According to HISS+SOC, a monoclinic IrAsTe(100) slab (P21/c) (12.4 Å slab) has a CBM depth below vacuum of 4.14 eV.
According to MS-PBEl, the (100) surface of InAl2Sb3 (C2) (6.7 Å film) has a CBM depth below vacuum of 4.57 eV.
At the r2SCAN+D3(BJ) level, a sheet of HfSeTe (Cm) (2 layers) shows a CBM depth below vacuum of 4.83 eV.
According to HSE06, a trigonal magnesium beryllium zinc telluride MgBeZn2Te4(11-20) slab (P3m1) (6.4 Å slab) has a CBM depth below vacuum of 3.24 eV.
According to vdW-DF-C09, a nanosheet of trigonal scandium indium tin fluoride ScInSnF6 (P3) (thickness of 2 layers) (remark: doubtful) has a CBM depth below vacuum of 5.52 eV.
At the vdW-DF level, a nanosheet of monoclinic InSbSTe2 (Pm) (1-layer slab) (remark: doubtful) shows a CBM depth below vacuum of 4.80 eV.
At the PBEsol level, a monoclinic calcium lanthanum zirconium oxide CaLa2ZrO6(010) slab (P21/c) (12.0 Å slab) shows a CBM depth below vacuum of 1.98 eV.
According to r2SCAN, a tetragonal barium indium aluminum telluride BaInAlTe4(101) slab (P4/nbm) (8.1 Å slab) has a CBM depth below vacuum of 3.83 eV.
At the LDA level, an antifluorite Mg2Ge(110) slab (Fm-3m) (13.5 Å slab) shows a CBM depth below vacuum of 3.67 eV.
According to PBEsol, a (100) film of CuAsSe2 (about 8 Å thick (on the ordered crystal's own axes)) has a CBM depth below vacuum of 4.55 eV.
At the r2SCAN+D3(BJ) level, a nanosheet of monoclinic InSb5Te9 (Cm) (thickness of 2 layers) (remark: doubtful) shows a CBM depth below vacuum of 4.68 eV.
At the rVV10 level, a sheet of ScTeI (P3m1) (2 layers) (remark: doubtful) shows a CBM depth below vacuum of 3.88 eV.